{"compound": "Lu3TaO7", "space_group": "Pnma, no. 62", "method": "r2SCAN shifted to the HSE06 gap", "na(589 nm)": 2.03, "refractive index along the b axis at 589 nm": 2.08, "refractive index at 589 nm for light polarized along c": 2.06}
{"compound": "Sr5In3", "space_group": "I4/mcm", "method": "r2SCAN", "free-carrier plasma frequency [eV]": 1.78, "RMS Fermi velocity [×10⁵ m/s]": 2.64, "figure of merit ρ0λ [×10⁻¹⁶ Ω m²]": 43.6, "minimum plasma energy ħω_p [eV]": 1.74, "largest principal value of ωp [eV]": 1.85, "resistivity × MFP along the best axis [×10⁻¹⁶ Ω m²]": 40.4}
{"compound": "Rb4TlO3", "space_group": "Cc, no. 9", "method": "r2SCAN+rVV10", "energy above hull (E_hull) [meV per atom]": 84, "cohesive energy per atom [eV atom⁻¹]": 2.90, "crystallographic density Dx [g cm⁻³]": 4.94, "formation enthalpy with spin-orbit coupling [eV atom⁻¹]": -1.122}
{"compound": "KLiFeCl5", "space_group": "C2/c, no. 15", "method": "r2SCAN+U+rVV10 shifted to the HSE06 gap", "n(0)": 1.75, "high-frequency relative permittivity": 3.05, "n(589 nm)": 1.82, "long-wavelength birefringence": 0.044, "optical birefringence at 589 nm": 0.068, "V-number": 9.9}
{"compound": "LiCeSi2", "space_group": "Pnma", "method": "r2SCAN", "atomic volume [A^3/atom]": 20}
{"compound": "Rb2CuVS4", "space_group": "Fddd, no. 70", "method": "r2SCAN+rVV10", "elastic modulus c11 [GPa]": 89.6, "elastic modulus c12 [GPa]": 18.8, "elastic modulus c13 [GPa]": 10.9, "elastic modulus c22 [GPa]": 33.1, "elastic modulus c23 [GPa]": 13.3, "elastic modulus c33 [GPa]": 34.9}
{"compound": "Bi2CuF11", "space_group": "P-1, no. 2", "method": "r2SCAN+U", "abs(m_spin) on Cu (SOC) [Bohr magnetons]": 0.78}
{"compound": "CuFeCr4S8", "space_group": "F-43m, no. 216", "method": "HSE06", "calculated minimum vertical gap between the valence and conduction bands [eV]": 1.48}
{"compound": "Ca2Ir3O8", "space_group": "C2/m", "method": "r2SCAN", "atomic volume [A^3/atom]": 13}
{"compound": "Sr2Pd6P", "space_group": "C2/m, no. 12", "method": "r2SCAN", "absorptive part of the interband relative permittivity at 0.5 eV": 66, "absorptive part of the interband relative permittivity at 0.75 eV": 33, "absorptive part of the interband relative permittivity at 1 eV": 24, "absorptive part of the interband relative permittivity at 1.25 eV": 20, "absorptive part of the interband relative permittivity at 1.5 eV": 17, "absorptive part of the interband relative permittivity at 2 eV": 14}
{"compound": "Zr4CTe5", "space_group": "C2/m, no. 12", "method": "r2SCAN+rVV10", "free-carrier plasma frequency [eV]": 2.53, "RMS Fermi velocity [×10⁵ m/s]": 3.36, "figure of merit ρ0λ [×10⁻¹⁶ Ω m²]": 27.6, "minimum plasma energy ħω_p [eV]": 1.57, "largest principal value of ωp [eV]": 3.47, "resistivity × MFP along the best axis [×10⁻¹⁶ Ω m²]": 15.6}
{"compound": "Cs2TiO(P2O7)", "space_group": "Pnma", "method": "r2SCAN", "non-SOC r2SCAN band gap [eV]": 4.14}
{"compound": "LuNiAl2", "space_group": "Cmcm, no. 63", "method": "r2SCAN", "color coordinate L*": 79, "CIELAB red-green coordinate a*": 3, "b* coordinate in CIELAB colour space": 0.00, "CIELAB chroma": 3}
{"compound": "TaNb5Sn2", "space_group": "P-4m2", "method": "r2SCAN", "remark": "metallic, and in good metals electrons carry most of the heat", "carrier thermal conductivity at 300 K according to the Wiedemann–Franz law [W/m·K]": 4.9, "ratio of bulk to shear moduli (K/G)": 3.98, "longitudinal acoustic velocity [km/s]": 4.88, "transverse wave speed cT [km/s]": 2.12, "average sound velocity [km/s]": 2.39, "TD [K]": 268, "amorphous limit of the lattice thermal conductivity [W/m·K]": 0.72}
{"compound": "KTl2TaSe4", "space_group": "I-42m, no. 121", "method": "r2SCAN+rVV10", "Vzz at the K nucleus [×10²¹ V/m²]": -2.14, "electric field gradient asymmetry η at the potassium nucleus": 0.00, "K quadrupolar coupling constant CQ (absolute value) [MHz]": 3.11, "highest NQR transition frequency for K [MHz]": 1.56, "Vzz at the Tl nucleus [×10²¹ V/m²]": -13.1, "electric field gradient asymmetry η at the thallium nucleus": 0.14}
{"compound": "AgNb2Te4", "space_group": "Pm, no. 6", "method": "r2SCAN+rVV10", "mean imaginary part of the interband dielectric function from 800 to 2500 nm": 13}
{"compound": "Y3ZrAg2", "space_group": "P4/mmm", "method": "r2SCAN", "B0 [GPa]": 65}
{"compound": "SrYb4Si5O17", "space_group": "P2_1/m, no. 11", "method": "r2SCAN", "splitting between the top valence band and the next same-spin band [eV]": 0.02}
{"compound": "ZrMnGe2", "space_group": "P4/nmm", "method": "r2SCAN", "g(EF) [per eV per atom]": 0.36}
{"compound": "ThCN", "space_group": "C2/m, no. 12", "method": "r2SCAN", "effective electron mass in the a direction [mₑ]": 0.72, "conduction-band effective mass along b [mₑ]": 4.7, "me* (⊥ ab) [mₑ]": 11}
{"compound": "VNi6Pt2", "space_group": "C2/m", "method": "r2SCAN", "shear modulus G [GPa]": 100, "Young's modulus [GPa]": 262, "Poisson's ratio σ": 0.31, "crystallographic density Dx [g cm⁻³]": 12.3, "incompressibility K [GPa]": 226, "universal elastic anisotropy (AU)": 0.66}
{"compound": "C4H8CoO7", "space_group": "P-1, no. 2", "method": "r2SCAN+U+rVV10", "ratio of bulk to shear moduli (K/G)": 2.57, "longitudinal acoustic velocity [km/s]": 5.14, "transverse wave speed cT [km/s]": 2.60, "average sound velocity [km/s]": 2.92, "TD [K]": 416, "amorphous limit of the lattice thermal conductivity [W/m·K]": 1.3}
{"compound": "NpRh2Ge2", "space_group": "I4/mmm, no. 139", "method": "r2SCAN", "ρλ along the worst axis [×10⁻¹⁶ Ω m²]": 24.8, "current spin polarization [%]": -18}
{"compound": "VW3Mo4", "space_group": "Pmmm, no. 47", "method": "r2SCAN", "B0 [GPa]": 281}